Computed values

When an In atom (bonded to 6 O; 3.08 Å from the defect) at interstitial H (charge -1; as H on metal; nearest metals Zn at 1.6 Å, Zn at 1.7 Å, Ga at 2.7 Å, Zn at 3.1 Å and In at 3.1 Å) in amorphous InGaZnO4 of low density (5.24 g/cm³) is calculated with LAK on r2SCAN geometries (remark: such values missed their lab check, which had only other elements; a learned potential made the glass; usually not the lowest form at this charge), the ¹¹⁵In NMR quadrupolar coupling parameter C_Q is 101 MHz.
We ran r2SCAN+rVV10//rev-vdW-DF2 on the surface reaction Ti(CH₂)Cl₃(a) → TiCl₃(a) + CH₂(a) over Al-terminated TiAl(110) (γ phase) (remark: this method puts whole depositions too far uphill; the energy of spin polarization is rev-vdW-DF2's; the slab's lower magnetic state isn't used) and found that its ΔEr (each adsorbed species calculated separately) is -0.26 eV.
We ran r2SCAN-D4//ωB97X-D3(BJ) on the gas-phase dissociative ionization e⁻ + Mo(NtBu)Me → MoMe⁺ + NtBu + 2 e⁻ (remark: not checked against measurements) and found that its thermodynamic threshold energy at 0 K is 11.60 eV.
When gaseous GeI3⁺ (singlet, cation of: triiodogermyl radical) is calculated with ωB97X-D3(BJ), the ω_1 (harmonic, 6 modes in ascending order) is 68 cm^-1, the ω_2 (harmonic, 6 modes in ascending order) is 68 cm^-1, the ω_3 (harmonic, 6 modes in ascending order) is 102 cm^-1, the ω_4 (harmonic, 6 modes in ascending order) is 192 cm^-1, the ω_5 (harmonic, 6 modes in ascending order) is 352 cm^-1 and the ω_6 (harmonic, 6 modes in ascending order) is 353 cm^-1.
We ran r2SCAN on wurtzite-type GaN with boron substituted on 16.7% of the cation sites (single-domain (0001) epitaxial film, -1% biaxial strain, alloy modeled by one Ga₄₀B₈N₄₈ SQS) (remark: not checked against measurements) and found that its elastic stiffness constant C11 is 425 GPa, its elastic stiffness constant C12 is 156 GPa, its elastic stiffness constant C13 is 103 GPa, its elastic stiffness constant C33 is 421 GPa and its elastic stiffness constant C44 is 108 GPa.
We ran harmonic transition-state theory on r2SCAN+rVV10//rev-vdW-DF2 on the reaction C2H2* → CHC* + H* on Rh(211) (remark: the same calculation in rev-vdW-DF2 missed its lab check on barriers; the slab's lower magnetic state isn't used) and found that its log10 of the forward rate constant in s⁻¹ at 200 °C is 12.7, its log10 of the forward rate constant in s⁻¹ at 300 °C is 12.8, its log10 of the forward rate constant in s⁻¹ at 400 °C is 12.9, its log10 of the reverse reaction rate per site in s⁻¹ at unit coverages and 300 °C is 7.1 and its log10 of the reactive sticking coefficient at 300 °C is 0.0.
We ran r2SCAN on an O atom (bonded to 1 In and 2 Ga; 3.89 Å from the defect) at an O vacancy holding one H (charge -1; as H on metal; the missing O was bonded to 1 In, 1 Ga and 1 Zn; nearest metals Zn at 1.8 Å, In at 2.3 Å, Ga at 2.8 Å, Zn at 3.2 Å and Ga at 3.5 Å) in amorphous In-Ga-Zn-O (In:Ga:Zn = 1:3:2) (remark: such values missed their lab check; a learned potential made the glass; metals trap two of the electrons, and in HSE06 such forms are almost never as stable as charge +1; includes a lasting rearrangement of the glass) and found that its ¹⁷O C_Q is 5.75 MHz and its quadrupolar asymmetry parameter ηQ is 0.34.
When an O atom (in OH; bonded to H, and to Al of the surface) of reacted H2O (split into OH (on Al) and H (on N)) on clean (10-10)-oriented AlN surface (coverage = 1.08/nm2) is calculated with PBEsol ΔSCF on r2SCAN+rVV10 geometries (remark: not checked against measurements; other products may be lower), the O 1s core-level shift with respect to O bound to 2 H atoms in gaseous H₂O is -4.21 eV.
We ran HSE06 on r2SCAN geometries on an In atom (neighbours O at 2.00, 2.03, 2.09 and 2.12 Å; nearest metal In at 3.16 Å; 2.61 Å from the defect) at an O vacancy (charge +2; the missing O was bonded to 3 In and 1 Zn; nearest metals In at 2.4 Å, Zn at 2.5 Å, In at 2.6 Å, In at 2.6 Å and In at 3.4 Å) in amorphous In-Ga-Zn oxide (In:Ga:Zn = 2:1:1) (remark: such values missed their lab check, which had only other elements; a learned potential made the glass) and found that its ¹¹⁵In NMR quadrupolar coupling parameter C_Q is 491 MHz and its quadrupolar asymmetry parameter ηQ is 0.49.
We ran DD-r2SCAN on a substitutional Rh impurity at the Hf site in m-hafnium dioxide (net spin moment: 2 μB for charge +1, 1 μB for charge 0) (remark: the spin is unsure; such values missed their lab check) and found that its relaxation energy in charge state +1, from the equilibrium geometry of charge state 0 is 0.78 eV, its Huang–Rhys factor for lattice relaxation after the charge-state change 0 → +1, evaluated in charge state +1 is 22, its effective phonon energy at charge +1, +1/0 configuration coordinate is 27 meV, its relaxation energy in charge state 0, from the equilibrium geometry of charge state +1 is 0.89 eV, its Huang–Rhys factor for lattice relaxation after the charge-state change +1 → 0, evaluated in charge state 0 is 23 and its effective phonon energy at charge 0, +1/0 configuration coordinate is 31 meV.
We ran r2SCAN+rVV10 on an unsupported 16-cation-layer (011) slab cleaved from ferroelectric o-ZrO₂ (Pca21) (c as the polar axis, unpassivated, surface polarity assigned as cleaved) (remark: not checked against measurements; the film left that phase as it relaxed, and what it became depends on the search) and found that its vertical distance from cation layer 7 to cation layer 8, counted from the surface with positive bound charge is 1.419 angstrom, its vertical distance from cation layer 8 to cation layer 9, counted from the surface with positive bound charge is 2.247 angstrom, its vertical distance from cation layer 9 to cation layer 10, counted from the surface with positive bound charge is 1.417 angstrom, its vertical distance from cation layer 10 to cation layer 11, counted from the surface with positive bound charge is 2.275 angstrom, its vertical distance from cation layer 11 to cation layer 12, counted from the surface with positive bound charge is 1.385 angstrom and its vertical distance from cation layer 12 to cation layer 13, counted from the surface with positive bound charge is 2.340 angstrom.
We ran r2SCAN+rVV10 on the reaction SiH2Cl2(g) → SiH2Cl* + Cl* (dissociative adsorption; SiH2Cl goes to the N atom and Cl to the Ga atom) at two bonded surface atoms (bare Ga and bare N) on clean (11-20) GaN (slab area 1.14 nm² per cell) (remark: its k-points omit Γ, so the gap may be too wide) and found that its vacuum-aligned highest occupied eigenvalue of the initial slab is -6.20 eV and its lowest unoccupied energy level of the starting slab with respect to vacuum is -3.12 eV.
When the polar Pca2₁ phase of HfO₂ with 25 cat.% Sn (zero pressure, single Hf₂₄Sn₈O₆₄ SQS realization, uniform (no nucleation or domain walls) switching through the tetragonal phase) is calculated with r2SCAN+rVV10 (remark: the tetragonal structure is distorted), the mean anion displacement relative to the cations is 0.492 angstrom and the average dynamical charge per anion along the switching path is -1.89 e.
When one triplet O2 molecule in a-SiOCN containing 11 at.% H (Si₄₀O₄₀N₁₈C₁₀H₁₄ cell) is calculated with PBE0-D3(BJ) on r2SCAN+rVV10 geometries (remark: not checked against measurements; the glass is a bond-switching model; the search can miss sites where the gas takes an electron or reacts; in some cells the barrier is only a lower bound for its path), the median percolation barrier for permeation through 5 glass cells, each measured from the free gas is 0.61 eV and the migration barrier from the lowest-energy site to the highest saddle point on the most favorable path through the glass, median across 5 simulation cells is 0.87 eV.
When the gas-phase dissociative ionization e⁻ + tmeda → (CH3)2NCHCH2N(CH3)2 + H⁺ + 2 e⁻ (parent molecule: tetramethylethylenediamine) is calculated with CCSD(T)//ωB97X-D3(BJ), the thermodynamic threshold energy at 0 K is 17.41 eV.
We ran harmonic transition-state theory on rev-vdW-DF2 on the reaction Ru(acac)2(CO)2* + O* → Ru(acac)2(CO)* + CO2* on Ru(0001) (acac: acetylacetonate) (remark: this method missed its lab check on barriers; only an estimate, as no saddle converged) and found that its log₁₀(k1/s⁻¹), forward step, per site with θ = 1 for each adsorbed reactant, T = 200 °C is -0.3, its log₁₀(k1/s⁻¹), forward step, per site with θ = 1 for each adsorbed reactant, T = 300 °C is 2.0, its log₁₀(k1/s⁻¹), forward step, per site with θ = 1 for each adsorbed reactant, T = 400 °C is 3.6 and its log10 of the reverse reaction rate per site in s⁻¹ at unit coverages and 300 °C is 1.4.
When Si(nPr)(OMe)3 adsorbed on amorphous SiO2 with 4.1 OH per nm² (coverage 0.69 per nm², intact) is calculated with rev-vdW-DF2//r2SCAN+rVV10 (remark: the same calculation in r2SCAN+rVV10 missed its lab check; one small patch, and a learned potential made the glass; the surface is metastable, as it has a lower form), the binding energy to the surface (negative if bound) is -1.36 eV.
When the etch step (*N)2(*NH)SiF + HF(g) → (*N)2SiF2···*NH2 (HF adding across the Si-N back bond (to *NH); biaxially strained by +2%) on β-Si3N4(0001) with 6.0 NH2 and 6.0 NH per nm² (1.56 nm² cell) is calculated with transition-state theory on RPBE//r2SCAN+rVV10 (remark: r2SCAN+rVV10 missed its lab check on barriers), the log₁₀ of the barrier-crossing rate (s⁻¹ per free site) from the gas phase at 25 °C and 1 Torr is -17.5, the log₁₀ of the barrier-crossing rate (s⁻¹ per free site) from the gas phase at 250 °C and 1 Torr is -9.0, the log₁₀ of the barrier-crossing rate (s⁻¹ per free site) from the gas phase at 600 °C and 1 Torr is -4.5, the base-10 logarithm of the first-order rate constant in s⁻¹ for reaction of the adsorbed reactant at 25 °C is -11.9 and the base-10 logarithm of the first-order rate constant in s⁻¹ for reaction of the adsorbed reactant at 250 °C is -1.9.
When gaseous RuO2F2⁻ (doublet, anion of: difluorodioxoruthenium) is calculated with ωB97M-V//ωB97X-D3(BJ), the Eel(quartet) − Eel(doublet) is 0.39 eV.
We ran DD-r2SCAN on a substitutional B impurity at the Mg site paired with a substitutional F impurity at the O site in rock-salt magnesia (lowest-energy configuration for each charge state) (remark: not checked against measurements) and found that its relaxation volume (charge state +2, electron reservoir at the VBM) is 4.7 Å³, its relaxation volume (charge state +2, electron reservoir at the CBM) is 25.4 Å³, its biaxial strain coefficient of the defect formation energy ((001) plane, tensile positive), lowest value over all orientations, charge state +2, Fermi energy at the valence-band edge is -100 meV/%, its largest (most positive) strain derivative of the formation energy among defect orientations, (001) biaxial tension, charge state +2, Fermi level at the valence band maximum is -61 meV/%, its minimum ∂E_form/∂ε over orientations, uniaxial tension along [110] with lateral relaxation, charge state +2, Fermi level at Ev is -69 meV/% and its formation energy change per unit tensile strain under [110] uniaxial stress, highest value over orientations, q = +2, EF at the valence band maximum is -6 meV/%.
When layered hexagonal (held flat) AlN with Si on 6.25% of the cation sites and compensating vacancies on 2.08% of the cation sites (stress-free, one quasi-random Al44Si3N48 cell) is calculated with r2SCAN (remark: not checked against measurements), the relative energy (wurtzite phase = 0) is 227.3 meV per formula unit.
When one Br atom on free-standing monolayer h-BN with a divacancy is calculated with RPBE-D3(0) on r2SCAN+rVV10 geometries (remark: r2SCAN+rVV10 missed the one such barrier measured; bonds of the sheet break open; partly strain, at r2SCAN+rVV10's lattice constant), the transition-state energy for permeation relative to the free atom is -2.10 eV, the energy relative to ½ Br2 (at the transition state for passing through) is -0.98 eV and the energy relative to an adatom on the pristine sheet (at the transition state for passing through) is -1.62 eV.
When SiF4 adsorbed on Ge(100)-(2×1), with one Cl on each dimer atom (coverage 0.78 per nm², intact) is calculated with r2SCAN+rVV10 (remark: not checked against measurements), the binding energy to the surface (negative if bound) is -0.23 eV.
We ran PBEsol on polar o-Hf₀.₅Zr₀.₅O₂ with 6.25% of the cations replaced by Y and 1.56% of the O sites left vacant as compensation ((111) growth plane, -1% biaxial strain, disorder represented by a single quasi-random Hf₁₅Zr₁₅Y₂O₆₃ supercell) (remark: not checked against measurements) and found that its mean static relative permittivity at constant strain is 23.5, its clamped out-of-plane dielectric constant of the film (static) is 23.8, its ⟨ε∞⟩ is 5.24, its static dielectric tensor component ε11 at fixed strain, with 1 along the long axis a is 20.5, its b-axis static k value at fixed strain is 25.1 and its static dielectric constant parallel to the polarization axis c at constant strain is 24.9.
We ran transition-state theory on r2SCAN+rVV10 on the reaction Si-O + HF → Si-F + H-O of one molecule with one Si-O bond in fluorosilicate glass (SiOF) with 7% F (modelled as Si36F8O68) (at one 1.63 Å bond picked as typical, with the attacked Si bonded to 4 O, and the leaving O to 2 Si at an angle of 130° to the bond) (remark: not checked against measurements; the glass is a bond-switching model; no tunnelling or back reaction) and found that its common logarithm of the preexponential factor A in s⁻¹ (T = 900 °C, zero-point contribution included) is 13.1.
We ran transition-state theory on optB88-vdW//r2SCAN+rVV10 on SiCl4 adsorbed on Si(100)-(2×1) with two Cl per dimer, one on each dimer atom (1.18 nm² supercell, gas pressure 10 Pa) (remark: not checked against measurements) and found that its base-10 logarithm of the equilibrium fractional coverage of the intact adsorbate at 250 °C, without reactions is -8.7.
We ran r2SCAN + transition-state theory with r2SCAN vibrations on ZrSi (zirconium monosilicide) (space group Cmcm) (0.2 at.% Zr-rich) (remark: this method missed its lab check on diffusion in compounds; a lower path may exist) and found that its activation energy for net-transport (not tracer) diffusion of Zr along the a axis at 300 °C is 4.03 eV, its lg D of Zr parallel to a at 100 °C, mass-transport diffusivity rather than tracer diffusivity, D in cm² s⁻¹ is -57.1, its lg D of Zr parallel to a at 300 °C, mass-transport diffusivity rather than tracer diffusivity, D in cm² s⁻¹ is -38.1, its lg D of Zr parallel to a at 400 °C, mass-transport diffusivity rather than tracer diffusivity, D in cm² s⁻¹ is -32.8, its pre-exponential factor of the net-transport (not tracer) diffusion coefficient of Zr along a is 0.002 cm²/s and its activation volume of the non-tracer, net-transport diffusivity of Zr in the [100] direction is 0.77 atomic volumes.
We ran ωB97M-V//ωB97X-D3(BJ) on gaseous NiCl(SMe2) (name: chloro(dimethyl sulfide)nickel) (remark: not checked against measurements) and found that its IP_ad is 7.82 eV.
We ran ωB97M-V//ωB97X-D3(BJ) on the gas-phase dissociation Mo(NtBu)(NH2)⁺ → Mo(NH2)⁺ + NtBu (remark: not checked against measurements) and found that its dissociation energy at 0 K is 4.71 eV.
When fcc vanadium dihydride is calculated with rev-vdW-DF2 (remark: not checked against measurements), the harmonic ΔG of formation from V(s) + H₂(g) at 200 °C and 1 bar H₂ is 0.047 eV atom⁻¹, the harmonic ΔG of formation from V(s) + H₂(g) at 300 °C and 1 bar H₂ is 0.097 eV atom⁻¹ and the harmonic ΔG of formation from V(s) + H₂(g) at 400 °C and 1 bar H₂ is 0.148 eV atom⁻¹.
When the second transition state in the aqueous cleavage of the Si-O bond of Si(CH3)2-O in the ring Si(CH3)2O(SiH2O)2 (a cluster model of a low-k organosilicate) by OH⁻ (3 further explicit waters, etchant at 1 mol/L, associative path; at this point: Si-O breaks) is calculated with B3LYP-D4/C-PCM, the Si–O distance to the leaving group is 2.176 angstrom and the magnitude of the imaginary wavenumber is 107 cm^-1.
We ran TASK on r2SCAN geometries on GaAs (F-43m) with Ge on 3.7% of the As sites (8.1×10²⁰ cm⁻³) (periodic array of neutral dopants, at the undoped r2SCAN lattice, no spin-orbit coupling) (remark: not checked against measurements) and found that its energy difference between the valence band edge and the Fermi level (Ev − EF) is 0.260 eV and its E_CBM − EF is 1.703 eV.